First-principles data

## O_i point defect near the interface of a-Al2O3 on a-InGa3Zn2O8, 5.8 Å into the amorphous InGa3Zn2O8 from interface 1, bonded to 1 O at charge +2, bonded to 1 Ga + 2 In + 1 Zn at charge -2
HISS results
remark: one site in one model; a metastable level in HSE06; the defect moves or rebonds away from this site; its depth differs with its charge; the same calculation in HSE06 missed its lab check
-1/-2 trap level above the valence band edge of amorphous InGa3Zn2O8: 1.56 eV

## interstitial O near the interface of amorphous HfO2 on amorphous InGa3Zn2O8, 1.1 Å into the amorphous InGa3Zn2O8 from interface 1, bonded to 1 Hf + 1 O at charge +2, bonded to 1 Ga + 1 Hf + 1 In at charge -2
HSE results
remark: one site in one model; a metastable level; includes a wider rearrangement of the stack; not converged with the cell's size; this method missed its lab check
-1/-2 trap level above the valence band edge of amorphous InGa3Zn2O8: 1.15 eV
depth of the (-1/-2) defect level below the conduction band edge of amorphous InGa3Zn2O8: 1.71 eV
-1/-2 trap level above the valence band edge of amorphous HfO2: 0.63 eV
depth of the (-1/-2) defect level below the conduction band edge of amorphous HfO2: 4.93 eV